{"compound": "As2Cu5O10", "space_group": "P-1", "system": "temperature: 300, mass of: As, mass: 28.1", "method": "Boltzmann equation in r²SCAN+U, with As's mass set to 28.1", "mean width of the phonons, as a share of their frequency, at 300 K by the Boltzmann equation in r2SCAN+U, with one element's mass changed [%]": 3.96, "share of the lattice thermal conductivity that is tunnelling between modes at 300 K by the Boltzmann equation in r2SCAN+U, with one element's mass changed [%]": 16.33, "share of the heat-carrying phonons' scattering that is by four-phonon collisions at 300 K by the Boltzmann equation in r2SCAN+U, with one element's mass changed [%]": 23.4, "free path beyond which half of the heat is carried at 300 K by the Boltzmann equation in r2SCAN+U, with one element's mass changed [nm]": 27.4}
{"compound": "Cu2O3Ra", "space_group": "Cmmm", "system": "temperature: 300, mass of: Ra, mass: 40.1", "method": "Boltzmann equation in r²SCAN+U, with Ra's mass set to 40.1", "mean width of the phonons, as a share of their frequency, at 300 K by the Boltzmann equation in r2SCAN+U, with one element's mass changed [%]": 2.12, "share of the lattice thermal conductivity that is tunnelling between modes at 300 K by the Boltzmann equation in r2SCAN+U, with one element's mass changed [%]": 3.34, "share of the heat-carrying phonons' scattering that is by four-phonon collisions at 300 K by the Boltzmann equation in r2SCAN+U, with one element's mass changed [%]": 10.1, "free path beyond which half of the heat is carried at 300 K by the Boltzmann equation in r2SCAN+U, with one element's mass changed [nm]": 17.8}
{"compound": "tetragonal perovskite O3PbV", "system": "temperature: 300, mass of: Pb, mass: 51.0", "method": "Boltzmann equation in r²SCAN+U, with Pb's mass set to 51", "mean width of the phonons, as a share of their frequency, at 300 K by the Boltzmann equation in r2SCAN+U, with one element's mass changed [%]": 1.60, "share of the lattice thermal conductivity that is tunnelling between modes at 300 K by the Boltzmann equation in r2SCAN+U, with one element's mass changed [%]": 2.00, "share of the heat-carrying phonons' scattering that is by four-phonon collisions at 300 K by the Boltzmann equation in r2SCAN+U, with one element's mass changed [%]": 6.0, "free path beyond which half of the heat is carried at 300 K by the Boltzmann equation in r2SCAN+U, with one element's mass changed [nm]": 34.1}
{"compound": "CrDy3O6", "space_group": "R-3", "system": "temperature: 300, grain: 50, mass of: Dy, mass: 40.0", "method": "Boltzmann equation in r²SCAN+U, with Dy's mass set to 40", "mean width of the phonons, as a share of their frequency, at 300 K by the Boltzmann equation in r2SCAN+U, with one element's mass changed [%]": 0.82, "share of the lattice thermal conductivity that is tunnelling between modes at 300 K by the Boltzmann equation in r2SCAN+U, with one element's mass changed [%]": 3.44, "share of the heat-carrying phonons' scattering that is by four-phonon collisions at 300 K by the Boltzmann equation in r2SCAN+U, with one element's mass changed [%]": 2.3, "free path beyond which half of the heat is carried at 300 K by the Boltzmann equation in r2SCAN+U, with one element's mass changed [nm]": 65.2}
{"compound": "LiNiO4Sn", "space_group": "Imma", "system": "temperature: 300, mass of: Sn, mass: 47.9", "method": "Boltzmann equation in r²SCAN+U, with Sn's mass set to 47.9", "mean width of the phonons, as a share of their frequency, at 300 K by the Boltzmann equation in r2SCAN+U, with one element's mass changed [%]": 2.21, "share of the lattice thermal conductivity that is tunnelling between modes at 300 K by the Boltzmann equation in r2SCAN+U, with one element's mass changed [%]": 5.09, "share of the heat-carrying phonons' scattering that is by four-phonon collisions at 300 K by the Boltzmann equation in r2SCAN+U, with one element's mass changed [%]": 6.9, "free path beyond which half of the heat is carried at 300 K by the Boltzmann equation in r2SCAN+U, with one element's mass changed [nm]": 36.0}
{"compound": "Mn3O10Sr4", "space_group": "Cmce", "system": "temperature: 300, mass of: Sr, mass: 137.3", "method": "Boltzmann equation in r²SCAN+U, with Sr's mass set to 137.3", "mean width of the phonons, as a share of their frequency, at 300 K by the Boltzmann equation in r2SCAN+U, with one element's mass changed [%]": 3.56, "share of the lattice thermal conductivity that is tunnelling between modes at 300 K by the Boltzmann equation in r2SCAN+U, with one element's mass changed [%]": 27.34, "share of the heat-carrying phonons' scattering that is by four-phonon collisions at 300 K by the Boltzmann equation in r2SCAN+U, with one element's mass changed [%]": 14.2, "free path beyond which half of the heat is carried at 300 K by the Boltzmann equation in r2SCAN+U, with one element's mass changed [nm]": 4.7}
{"compound": "Ca2TaMoO6", "space_group": "P21/c", "system": "temperature: 300, grain: 50, mass of: Ca, mass: 89.0", "method": "Boltzmann equation in r²SCAN+U, with Ca's mass set to 89", "mean width of the phonons, as a share of their frequency, at 300 K by the Boltzmann equation in r2SCAN+U, with one element's mass changed [%]": 2.16, "share of the lattice thermal conductivity that is tunnelling between modes at 300 K by the Boltzmann equation in r2SCAN+U, with one element's mass changed [%]": 7.25, "share of the heat-carrying phonons' scattering that is by four-phonon collisions at 300 K by the Boltzmann equation in r2SCAN+U, with one element's mass changed [%]": 7.4, "free path beyond which half of the heat is carried at 300 K by the Boltzmann equation in r2SCAN+U, with one element's mass changed [nm]": 68.5}
{"compound": "Mg2O3V", "space_group": "P-3m1", "system": "temperature: 300, mass of: Mg, mass: 40.1", "method": "Boltzmann equation in r²SCAN+U, with Mg's mass set to 40.1", "mean width of the phonons, as a share of their frequency, at 300 K by the Boltzmann equation in r2SCAN+U, with one element's mass changed [%]": 0.89, "share of the lattice thermal conductivity that is tunnelling between modes at 300 K by the Boltzmann equation in r2SCAN+U, with one element's mass changed [%]": 0.97, "share of the heat-carrying phonons' scattering that is by four-phonon collisions at 300 K by the Boltzmann equation in r2SCAN+U, with one element's mass changed [%]": 4.6, "free path beyond which half of the heat is carried at 300 K by the Boltzmann equation in r2SCAN+U, with one element's mass changed [nm]": 46.3}
{"compound": "Na2Ni3O5", "space_group": "P-1", "system": "temperature: 300, mass of: Na, mass: 92.0", "method": "Boltzmann equation in r²SCAN+U, with Na's mass set to 92", "mean width of the phonons, as a share of their frequency, at 300 K by the Boltzmann equation in r2SCAN+U, with one element's mass changed [%]": 1.40, "share of the lattice thermal conductivity that is tunnelling between modes at 300 K by the Boltzmann equation in r2SCAN+U, with one element's mass changed [%]": 5.21, "share of the heat-carrying phonons' scattering that is by four-phonon collisions at 300 K by the Boltzmann equation in r2SCAN+U, with one element's mass changed [%]": 5.3, "free path beyond which half of the heat is carried at 300 K by the Boltzmann equation in r2SCAN+U, with one element's mass changed [nm]": 46.8}
{"compound": "MnO3Zr", "space_group": "R3c", "system": "temperature: 300, mass of: Zr, mass: 47.9", "method": "Boltzmann equation in r²SCAN+U, with Zr's mass set to 47.9", "mean width of the phonons, as a share of their frequency, at 300 K by the Boltzmann equation in r2SCAN+U, with one element's mass changed [%]": 2.50, "share of the lattice thermal conductivity that is tunnelling between modes at 300 K by the Boltzmann equation in r2SCAN+U, with one element's mass changed [%]": 8.00, "share of the heat-carrying phonons' scattering that is by four-phonon collisions at 300 K by the Boltzmann equation in r2SCAN+U, with one element's mass changed [%]": 8.0, "free path beyond which half of the heat is carried at 300 K by the Boltzmann equation in r2SCAN+U, with one element's mass changed [nm]": 40.7}
{"compound": "CrO3Sm", "space_group": "Pnma", "system": "temperature: 300, mass of: Sm, mass: 45.0", "method": "Boltzmann equation in r²SCAN+U, with Sm's mass set to 45", "mean width of the phonons, as a share of their frequency, at 300 K by the Boltzmann equation in r2SCAN+U, with one element's mass changed [%]": 1.13, "share of the lattice thermal conductivity that is tunnelling between modes at 300 K by the Boltzmann equation in r2SCAN+U, with one element's mass changed [%]": 4.14, "share of the heat-carrying phonons' scattering that is by four-phonon collisions at 300 K by the Boltzmann equation in r2SCAN+U, with one element's mass changed [%]": 5.7, "free path beyond which half of the heat is carried at 300 K by the Boltzmann equation in r2SCAN+U, with one element's mass changed [nm]": 45.2}
{"compound": "double perovskite La2MnO6Ti", "system": "temperature: 300, grain: 20, mass of: La, mass: 40.0", "method": "Boltzmann equation in r²SCAN+U, with La's mass set to 40", "mean width of the phonons, as a share of their frequency, at 300 K by the Boltzmann equation in r2SCAN+U, with one element's mass changed [%]": 2.83, "share of the lattice thermal conductivity that is tunnelling between modes at 300 K by the Boltzmann equation in r2SCAN+U, with one element's mass changed [%]": 16.57, "share of the heat-carrying phonons' scattering that is by four-phonon collisions at 300 K by the Boltzmann equation in r2SCAN+U, with one element's mass changed [%]": 7.9, "free path beyond which half of the heat is carried at 300 K by the Boltzmann equation in r2SCAN+U, with one element's mass changed [nm]": 21.0}